Computed values

At the r2SCAN+rVV10 shifted to the HSE06 gap level, orthorhombic AtI [Cmcm] shows a refractive index at long wavelengths of 2.87, an electronic permittivity of 8.22, a refractive index at 589 nm of 3.70, a birefringence at long wavelengths of 1.634, a birefringence at 589 nm of 2.760 and an onset of direct absorption at 1 per μm of 2.27 eV. According to r2SCAN shifted to the HSE06 gap, SrMg3(P2O7)2 [P21/c] has a refractive index at long wavelengths of 1.61, an electronic permittivity of 2.59, a refractive index at 589 nm of 1.62, a birefringence at long wavelengths of 0.013, a birefringence at 589 nm of 0.013 and a Abbe number of 87. According to r2SCAN+rVV10 shifted to the HSE06 gap, rhombohedral NaAgPb$_{2}$Br$_{6}$ [R3] has a refractive index at long wavelengths of 2.09, an electronic permittivity of 4.36, a refractive index at 589 nm of 2.18, a birefringence at long wavelengths of 0.029, a birefringence at 589 nm of 0.035 and a Abbe number of 16. According to r2SCAN+rVV10 shifted to the HSE06 gap, trigonal SrCd$_{2}$As$_{2}$ [P$\bar{3}$m1] has a refractive index at long wavelengths of 3.31, an electronic permittivity of 10.9, a refractive index at 589 nm of 3.75, a birefringence at long wavelengths of 0.119, a birefringence at 589 nm of 0.137 and an onset of direct absorption at 1 per μm of 1.01 eV. According to r2SCAN+rVV10 shifted to the HSE06 gap, rhombohedral K$_{3}$Y$_{3}$TiSe$_{8}$ [R$\bar{3}$m] has a refractive index at long wavelengths of 2.43, an electronic permittivity of 5.90, a refractive index at 589 nm of 2.77, a birefringence at long wavelengths of 0.252, a birefringence at 589 nm of 0.371 and an onset of direct absorption at 1 per μm of 1.85 eV. According to r2SCAN shifted to the HSE06 gap, monoclinic Ag$_{2}$CdGaF$_{8}$ [P2/m] has a refractive index at long wavelengths of 2.14, an electronic permittivity of 4.56, a refractive index at 589 nm of 1.47, a birefringence at long wavelengths of 1.326, a birefringence at 589 nm of 0.589 and an onset of direct absorption at 1 per μm of 0.97 eV. At the r2SCAN shifted to the HSE06 gap level, rhombohedral Li$_{4}$SrAs$_{2}$ [R$\bar{3}$m] shows a refractive index at long wavelengths of 2.70, an electronic permittivity of 7.27, a refractive index at 589 nm of 3.16, a birefringence at long wavelengths of 0.140, a birefringence at 589 nm of 0.301 and an onset of direct absorption at 1 per μm of 2.42 eV. According to r2SCAN shifted to the HSE06 gap, tetragonal CaTa$_{2}$O$_{6}$ [P4$_{2}$/mnm] has a refractive index at long wavelengths of 2.09, an electronic permittivity of 4.37, a refractive index at 589 nm of 2.14, a birefringence at long wavelengths of 0.031, a birefringence at 589 nm of 0.025 and a Abbe number of 28. At the r2SCAN+rVV10 shifted to the HSE06 gap level, Ca2Ag3Cl8 [C2/m] shows a refractive index at long wavelengths of 2.97, an electronic permittivity of 8.83, a refractive index at 589 nm of 1.55, a birefringence at long wavelengths of 2.266, a birefringence at 589 nm of 0.642 and an onset of direct absorption at 1 per μm of 0.65 eV. At the r2SCAN+rVV10 shifted to the HSE06 gap level, orthorhombic RbCaI$_{3}$ [Cmcm] shows a refractive index at long wavelengths of 1.87, an electronic permittivity of 3.50, a refractive index at 589 nm of 1.92, a birefringence at long wavelengths of 0.008, a birefringence at 589 nm of 0.010 and a Abbe number of 26. At the r2SCAN shifted to the HSE06 gap level, trigonal TlGaSiF$_{6}$ [P3m1] shows a refractive index at long wavelengths of 1.66, an electronic permittivity of 2.77, a refractive index at 589 nm of 1.69, a birefringence at long wavelengths of 0.016, a birefringence at 589 nm of 0.016 and a Abbe number of 33. According to r2SCAN+U+rVV10 shifted to the HSE06 gap, monoclinic Be$_{2}$CoBr$_{6}$ [C2/c] has a refractive index at long wavelengths of 1.84, an electronic permittivity of 3.39, a refractive index at 589 nm of 1.88, a birefringence at long wavelengths of 0.016, a birefringence at 589 nm of 0.017 and a Abbe number of 31. According to r2SCAN+rVV10 shifted to the HSE06 gap, monoclinic BaAs$_{2}$ [P2$_{1}$/c] has a refractive index at long wavelengths of 3.28, an electronic permittivity of 10.7, a refractive index at 589 nm of 3.77, a birefringence at long wavelengths of 0.532, a birefringence at 589 nm of 0.711 and an onset of direct absorption at 1 per μm of 1.31 eV. At the r2SCAN+rVV10 shifted to the HSE06 gap level, tetragonal ordered Rb$_{0.5}$K$_{0.5}$NaTe [P4mm] shows a refractive index at long wavelengths of 2.03, an electronic permittivity of 4.14, a refractive index at 589 nm of 2.17, a birefringence at long wavelengths of 0.025, a birefringence at 589 nm of 0.031 and a Abbe number of 9.5. According to r2SCAN shifted to the HSE06 gap, alpha-Li$_{3}$BN$_{2}$ has a refractive index at long wavelengths of 1.92, an electronic permittivity of 3.67, a refractive index at 589 nm of 1.96, a birefringence at long wavelengths of 0.112, a birefringence at 589 nm of 0.119 and a Abbe number of 28. According to r2SCAN shifted to the HSE06 gap, LiBaB9O15 [R3c] has a refractive index at long wavelengths of 1.54, an electronic permittivity of 2.38, a refractive index at 589 nm of 1.55, a birefringence at long wavelengths of 0.003, a birefringence at 589 nm of 0.003 and a Abbe number of 83.